Calculated properties

crystal	space group	case	functional	remark	result
Ru	P63/mmc	Ti-P complex formed by replacing two Ru atoms with one Ti and one P, supercell of 96 sites, pair distance 4.06 Å, ideal sites 4.27 Å apart, 3 shared host neighbours	PBEsol on rescaled r2SCAN geometries	the same calculation in r2SCAN missed its lab check on indium's pairs in Cu and Ag; the interaction reaches far, so further shells and periodic images may matter	binding energy Eb (positive values indicate an attractive interaction) -0.236 eV
dissociation step *RuH2(PF3)4 → *RuH2(PF3)3 + *PF3 on the (110) facet of RuAl terminated by both Al and Ru	-	-	harmonic transition-state theory on RPBE//rev-vdW-DF2	only an estimate, as no saddle converged	log₁₀(k_−1/s⁻¹), reverse step, per site with θ = 1 for each reacting adsorbate, T = 300 °C -14.6; log10 of the probability of reaction per surface impingement from the gas at 300 °C -13.5
wurtzite GaN	P63mc	Ca on Ga's site, charge 0, spin 1/2, about Cs symmetry, nucleus: Ga with 4 N at 1.92 to 1.98 Å, 1.98 Å from the atom with the most spin	PBEsol on HSE06 geometries	-	e²qQ/h for ⁶⁹Ga 16.5 MHz; Voronoi atomic spin population ρ 0.000 electrons
4H-SiC	P63mc	Fe_Si center, polytype 4H, Si h-site, defect charge +2, spin 2S = 2, no carrier-phonon scattering, N_def = 1×10²⁰ cm⁻³	PBEsol (partly with r2SCAN force constants) + T-matrix and Boltzmann transport	the same calculation in r2SCAN missed its lab check on dopants that give free carriers; leaves out scattering by the defect's spin or reorientation; from a small supercell, whose images affect the defect strongly; sensitive to a small gap between the defect's levels	average defect scattering rate of 2 THz phonons from mass contrast alone 0.088 ns⁻¹; average defect scattering rate of 3 THz phonons from mass contrast alone 0.53 ns⁻¹; average defect scattering rate of 4 THz phonons from mass contrast alone 2.2 ns⁻¹; average defect scattering rate of 6 THz phonons from mass contrast alone 30 ns⁻¹; average defect scattering rate of 8 THz phonons from mass contrast alone 84 ns⁻¹; average defect scattering rate of 12 THz phonons from mass contrast alone 40 ns⁻¹
Sn5 cluster on freestanding monolayer MoS2 with one in 16 top S atoms missing	-	lowest-energy isomer identified, without surface reaction	DFT (PBEsol)	the same calculation in r2SCAN+rVV10 missed its lab check; each separated part has a vacancy of its own	per-atom dissociation energy of the supported cluster into isolated adatoms -0.33 eV; detachment energy of one atom to an isolated adatom 0.12 eV; reaction energy for dissociation into adsorbed fragments of 3 and 2 atoms 0.07 eV
the reaction CoCp2(g) + 10 H2O2(g) → Co(s) + 10 CO2(g) + 15 H2(g)	-	-	optB88-vdW//rev-vdW-DF2	this method missed its lab check, putting depositions too far uphill	reaction energy (electronic) -27.58 eV; ΔrG at 200 °C, pi = 1 bar for every gas -38.00 eV; ΔrG at 300 °C, pi = 1 bar for every gas -39.59 eV; ΔrG at 400 °C, pi = 1 bar for every gas -41.21 eV
AlN(10-10) with one NH2 on each surface Al atom and one H on each surface N atom	-	O atom (in C2H3O2, which has no bond to the surface; bonded to C; accepting 3 H bonds from N; one of 2 alike) of reacted acetic acid (split into C2H3O2 (with no bond to the surface) and H (on N)), surface coverage 1.08 nm⁻²	HSE06 ΔSCF on r2SCAN+rVV10 geometries	its lab check passed, but had no case like this; other products may be lower	O 1s core ionization energy (relative to the vacuum level of the surface with no adsorbate, calibrated using one experimental peak) 534.85 eV
HfZrO4	Pc	W on Hf's site next to a vacancy of Hf, polar orthorhombic phase, Hf and Zr in alternate (001) planes, charge -1, spin 1/2, about C1 symmetry, nucleus: W with 7 O at 1.74 to 2.30 Å, part of the defect, 3.67 Å from the atom with the most spin	HSE06 hybrid DFT	this charge is never the stable one	Voronoi atomic spin population ρ -0.001 electrons; Nd↑ − Nd↓ in the atom's PAW sphere -0.001 electrons